According to r2SCAN, Pd4Ni (space group Immm) (on the lattice of Rh4Ni) has an avg. NN distance rNN of 2.581 Å and an average distance from the Pd site to its 12 nearest neighbors of 2.655 Å.
According to HSE06, YCuBC (space group P4/nmm) has a minimum optical phonon frequency ω_min at the Γ point (imaginary modes negative) of 115.9 cm-1.
At the PBEsol level, CdSnO3 (cadmium metastannate) (space group R3c) shows a conduction-band effective mass of 0.15 m_e.
According to LDA, HgMg3Te4 (space group P-43m) (remark: doubtful) has an orientationally averaged electronic relative permittivity εr,∞ of 7.421 and a static refractive index n(0) averaged over directions of 2.724.
According to LDA, LaPtNiGa (space group R3m) has a density of electronic states g(E) within roughly 0.2 eV on either side of the Fermi level of 0.600 states/eV per atom and an average Fermi velocity of 4.522 10⁵ m/s.
At the HSE06 level, In2PdNi (space group P4/mmm) (shear strain of +2.25% between the [001] and [100] directions) (remark: without LO-TO splitting) shows a highest optical phonon frequency at Γ of 190 cm-1.
At the r2SCAN level, Pb3S2Te (space group P-3m1) shows a ΔHf of -0.61 eV atom⁻¹.
At the PBEsol level, LaY2In (space group Pmm2) shows a volume of 29.2 Å³ per atom.
According to r2SCAN, Co2NbSi2 (space group I4/mmm) (under biaxial strain of +1.6% in the (100) plane) has a minimum optical phonon frequency ω_min at the Γ point (imaginary modes negative) of 142.0 cm-1.
According to r2SCAN, WFe4 (space group I4/mmm) has a minimum optical phonon frequency ω_min at the Γ point (imaginary modes negative) of 132.6 cm-1.
According to BLYP, Na2LiI3Br6 (space group C2/m) has a conduction-band effective mass of 0.43 m_e.
At the PET-OMat-S (machine-learned potential) level, Ag2PS4 (space group I-42m) (remark: without LO-TO splitting) shows a highest optical phonon frequency at Γ of 508 cm-1.
According to r2SCAN, ordered In0.25Al0.75Sb (space group P-43m) has a volume of 30.8 Å³ per atom.
At the HSE06+D3(BJ) level, HfW3Se7Te (space group P3m1) shows a volume of 20.4 Å³ per atom.
At the mTASK level, ordered Sn0.5Si0.5O2 (space group Cmmm) (under 10 GPa) shows a calculated band gap of 4.57 eV.
According to mBEEF, TiAgZn2 (space group Fm-3m) has a ΔHf of -0.10 eV atom⁻¹.
According to HSE06+D3(BJ), HfTe2 (space group P63mc) (at 3 GPa) has a density of electronic states g(E) within roughly 0.2 eV on either side of the Fermi level of 0.246 states/eV per atom.
According to HSE06, CoCrO3 (space group R-3) has a net magnetization of 0.60 μB per atom.
At the PBEsol level, IrTaO4 (space group I4_1md) shows a C13 of 210.2 GPa, a C33 of 368.3 GPa, a C44 of 84.80 GPa, a Poisson's ratio (Hill) of 0.351, a longitudinal acoustic velocity (polycrystalline average) of 5.983 km s⁻¹ and a S-wave velocity of the polycrystalline material of 2.868 km s⁻¹.
According to PBEsol, In2Al3N4Sb (space group Cm) has a ΔHf of -0.48 eV atom⁻¹.
According to PBEsol, ScPd2Zn2 (space group P-3m1) has a volume of 17.1 Å³ per atom.
At the optPBE-vdW level, Pt5Ni (space group Amm2) shows a volume of 15.3 Å³ per atom.
At the rVV10 level, InAl3Se4 (space group P63mc) shows a K0 of 30 GPa.
At the r2SCAN level, TiTaCu (space group P4/nmm) (under 3 GPa) shows a density of electronic states g(E) within roughly 0.2 eV on either side of the Fermi level of 0.880 states/eV per atom.